Simulation summary

Q: What does r2SCAN give for Ti$_3$CoIr$_2$Al$_6$ in Cmmm, no. 65?
A: The volume is 14.5 Å³/atom.

Q: What does PBEsol give for MgPb$_2$S$_2$Se in I4/mmm, no. 139 (remark: doubtful)?
A: The electron effective mass is 0.24 m_e.

Q: What does LDA give for Mg$_2$PtPd in P4/mmm, no. 123?
A: The density of states within about 0.2 eV of the Fermi level is 0.209 states/eV per atom and the mean Fermi velocity is 11.39 10⁵ m/s.

Q: What does r2SCAN give for MgHg$_2$S$_3$ in Cc, no. 9?
A: The volume is 24.8 Å³/atom.

Q: What does LDA (VWN) give for AgCd in P4/mmm, no. 123?
A: The resistivity times mean free path, ρλ (in the basal plane) is 8.870 10⁻¹⁶ Ω m² and the resistivity times mean free path, ρλ (along c) is 8.931 10⁻¹⁶ Ω m².

Q: What does r²SCAN0 give for Mg3BN3 in P4/mmm (+3% biaxial strain in the (001) plane)?
A: The computed smallest direct gap is 2.224 eV, the energy relative to the unstrained cell is 16.22 meV/atom and the mean in-plane stress, positive in tension is 7.963 GPa.

Q: What does r²SCAN+D3(BJ) give for WReSe$_3$Te in P3m1, no. 156?
A: The density is 9.451 g/cm³, the mean distance to the nearest neighbour is 2.569 Å, the lattice constant a is 3.351 Å, the lattice constant c is 26.54 Å and the mean distance from the Re site to its 6 nearest neighbours is 2.600 Å.

Task: estimate the HSE06 result for c-Zr3N4 in I-43d (+1% biaxial strain in the (110) plane, other dimensions held) (remark: without LO-TO splitting).
Answer: highest zone-center phonon 681 cm-1

Task: estimate the SevenNet-l3i5+D3(BJ) (machine-learned potential) result for 1T-Gd2CCl2 in P-3m1.
Answer: formation energy -1.60 eV/atom

Q: What does HSE06 give for Sr$_4$SSe$_3$ in P4/mmm, no. 123?
A: The lattice constant a is 4.396 Å, the lattice constant c is 12.42 Å, the density is 4.285 g/cm³ and the mean distance to the nearest neighbour is 3.074 Å.

Q: What does v2-sregTM give for Ba$_2$RuZnO$_6$ in Fm$\bar{3}$m, no. 225 (uniaxially strained by +1% along [111]) (remark: not the ground state)?
A: The magnetic moment is 0.20 μB/atom.

Q: What does PBEsol give for Sn$_2$Pb$_2$CGe$_3$ in Pmm2, no. 25?
A: The formation energy is 0.53 eV/atom.

Q: What does WC give for Zr2VC3 in P-3m1?
A: The volume is 11.4 Å³/atom.

Task: estimate the HSE06 result for Ga$_6$AlAsSb$_6$ in Imm2, no. 44 (uniaxially strained by +0.5% along [100]).
Answer: lattice constant a 4.317 Å, lattice constant b 30.09 Å, lattice constant c 6.059 Å, density 5.278 g/cm³, mean distance to the nearest neighbour 2.606 Å and shortest distance from Al to its first shell of neighbours 2.542 Å

Q: What does BLYP give for Ru3NiAl4 in Pmmm?
A: The density of states within about 0.2 eV of the Fermi level is 0.495 states/eV per atom.

Task: estimate the PBEsol result for HfTaNbCu in F$\bar{4}$3m, no. 216 (remark: without LO-TO splitting).
Answer: highest zone-center phonon 211 cm-1